DFT results

Within HSE06 hybrid DFT, Pb3(PF6)F5 in C2/m is found to have a computed E_g of 5.76 eV.
Within HSE06 hybrid DFT, SrLaCuO4 in I4mm is found to have a computed E_g of 2.05 eV.